Simulation summary

r2SCAN meta-GGA predicts that V2CoAl [I4/mmm] has an interband ε2 (0.5 eV) of 57, an interband ε2 (0.75 eV) of 49, an interband ε2 (1 eV) of 35, an interband ε2 (1.25 eV) of 28, an interband ε2 (1.5 eV) of 28 and an interband ε2 (2 eV) of 31. r2SCAN meta-GGA gives Co8FeSc3 [R3m, #160] a plasma frequency of 3.31 eV, a rms Fermi velocity of 2.36 ×10⁵ m/s, a resistivity times mean free path of 13.5 ×10⁻¹⁶ Ω m², a lowest plasma frequency of 3.00 eV, a highest plasma frequency of 3.46 eV and a resistivity times mean free path along best axis of 12.6 ×10⁻¹⁶ Ω m². r2SCAN meta-GGA predicts that CeNiSn [P63/mmc] has a calculated band gap of 0.00 eV. r2SCAN+rVV10 gives HgP [R-3m, #166] an effective density of valence states at 300 K of 2.7e+19 per cm³ and a distance to the next valence band of 0.61 eV. r2SCAN meta-GGA predicts that U2AsN2 [P-3m1, #164] has a field gradient Vzz (As) of -0.93 ×10²¹ V/m², a field gradient's asymmetry (As) of 0.00, a quadrupole coupling size (As) of 7.00 MHz, a highest NQR line (As) of 3.50 MHz, a field gradient Vzz (N) of -0.09 ×10²¹ V/m² and a field gradient's asymmetry (N) of 0.00. r2SCAN+U predicts that Ti3Mn2O8 [C2/m, #12] has a mean Bader charge (Mn) of 1.59 e, a mean Bader charge (Ti) of 2.35 e and a mean Bader charge (O) of -1.28 e. r2SCAN meta-GGA gives CuPdIrZr [Pmmm, #47] a plasma frequency of 2.83 eV, a rms Fermi velocity of 4.80 ×10⁵ m/s, a resistivity times mean free path of 36.0 ×10⁻¹⁶ Ω m², a lowest plasma frequency of 2.78 eV, a highest plasma frequency of 2.85 eV and a resistivity times mean free path along best axis of 31.1 ×10⁻¹⁶ Ω m². r2SCAN meta-GGA predicts that Al2PtPd2IrTi2 [P-4m2, #115] (remark: metallic, and in good metals electrons carry most of the heat) has a bulk over shear modulus of 8.31, a longitudinal sound speed of 4.69 km/s, a transverse sound speed of 1.51 km/s, a mean sound speed of 1.72 km/s, a Debye temperature of 208 K and a minimum lattice thermal conductivity of 0.71 W/(m K). r2SCAN meta-GGA gives Ru2Ca4O9 [P21/c, #14] an elastic constant (C44) of 78.6 GPa, an elastic constant (C55) of 75.5 GPa, an elastic constant (C66) of 83.1 GPa, an elastic constant (C15) of -0.8 GPa, an elastic constant (C25) of 18.1 GPa and an elastic constant (C35) of -15.2 GPa. r2SCAN+rVV10 gives Y5Sb3S [P63/mcm, #193] an energy of formation of -1.49 eV/atom. r2SCAN meta-GGA predicts that Fe2Pd8Te [C2/m] has an electrons per atom (filled shells, Te 5p) of 3.9 and a band centre from the Fermi level (filled shells, Te 5p) of -5.16 eV. r2SCAN+U predicts that Ni3B7O13Cl [F-43c] has a quadrupole coupling size (Cl) of 0.040 MHz and a highest NQR line (Cl) of 0.020 MHz. r2SCAN meta-GGA predicts that Zn3Rh2Ba [P6/mmm, #191] has a plasma frequency of 3.03 eV, a rms Fermi velocity of 5.26 ×10⁵ m/s, a resistivity times mean free path of 30.1 ×10⁻¹⁶ Ω m², a lowest plasma frequency of 2.80 eV, a highest plasma frequency of 3.43 eV and a resistivity times mean free path along best axis of 24.4 ×10⁻¹⁶ Ω m². r2SCAN meta-GGA gives GeSiON2 [P21, #4] an elastic constant (C46) of 33.7 GPa. GW (G0W0@r2SCAN) predicts that Ca3SnF2 [Cmcm] has a calculated least direct gap of 1.75 eV, a quasiparticle weight at valence top of 0.74, a quasiparticle weight at conduction bottom of 0.74, a calculated band gap with spin-orbit coupling of 1.73 eV and a calculated least direct gap with spin-orbit coupling of 1.73 eV. r2SCAN meta-GGA predicts that InPdSr [Pbcm, #57] has a calculated band gap of 0.00 eV. r2SCAN meta-GGA gives AuMoV2 [P4/nmm, #129] a mean Bader charge (V) of 0.68 e, a mean Bader charge (Mo) of -0.67 e and a mean Bader charge (Au) of -0.68 e. r2SCAN+rVV10 shifted to the HSE06 gap predicts that C12H8Cl2O9Pb2S2 [P-1] has a refractive index at long wavelengths of 1.87, an electronic permittivity of 3.48, a refractive index at 589 nm of 1.92, a birefringence at long wavelengths of 0.337, a birefringence at 589 nm of 0.386 and a Abbe number of 21. r2SCAN meta-GGA predicts that LaRu2SiC [Cmcm] has a mean interband ε2 from 800 to 2500 nm of 29. r2SCAN+rVV10 gives La4C2S [R-3m, #166] an absorption of a small sphere in water (400 to 700 nm) of 20 μm²/μm³ and an absorption of a small sphere in water (700 to 1350 nm) of 8.2 μm²/μm³. r2SCAN meta-GGA predicts that Zn2Pt2La3Si4 [Immm, #71] has an electrons per atom (filled shells, La 5d) of 2.2, a band centre from the Fermi level (filled shells, La 5d) of -2.76 eV, an electrons per atom (filled shells, La 4f) of 0.2, a band centre from the Fermi level (filled shells, La 4f) of -1.87 eV, an electrons per atom (filled shells, Pt 5d) of 8.9 and a band centre from the Fermi level (filled shells, Pt 5d) of -3.74 eV. r2SCAN meta-GGA gives WPt6In [P4/mmm] a colour CIELAB (L*) of 83, a colour CIELAB (a*) of 1, a colour CIELAB (b*) of -3 and a colour CIELAB (C*) of 3. r2SCAN meta-GGA gives CuRh2La2 [Immm, #71] (remark: metallic, and in good metals electrons carry most of the heat) a bulk over shear modulus of 5.76, a longitudinal sound speed of 3.68 km/s, a transverse sound speed of 1.38 km/s, a mean sound speed of 1.57 km/s, a Debye temperature of 168 K and a minimum lattice thermal conductivity of 0.47 W/(m K). r2SCAN meta-GGA predicts that Cr3FeCo4 [I4/mmm] has a net moment of 0.00 μB/atom.